A neutral native I interstitial (Iᵢ) in rhombohedral Rb₂O₆IBr (R3m) (30-atom cell) was studied in DFT (PBEsol) (remark: doubtful), where its total magnetization of the cell equals 0.500 μ_B and its maximum spin magnetic moment on a single atom equals 0.079 μ_B.
Within rSCAN, substitutional Sb on the Si site (Sb_Si) in willemite-II Si₃N₄ (16.7% Sb) (remark: doubtful: the moment doesn't fit the electron count, so bands are partly filled on this k-mesh) is found to have a total magnetization of the cell of 0.591 μ_B and a maximum spin magnetic moment on a single atom of 0.108 μ_B.
Within DFT-LDA, the neutral F vacancy (V_F) (2-fold site) in orthorhombic MgF₂ (Imma) (24-atom cell) is found to have a total magnetization of the cell of 1 μ_B and a maximum spin magnetic moment on a single atom of 0.063 μ_B.
Within r2SCAN meta-GGA, substitutional Ge on the P site (Ge_P) in monoclinic BaPS₃ (P2₁/c) (25% Ge) (remark: doubtful) is found to have a total magnetization of the cell of 1 μ_B.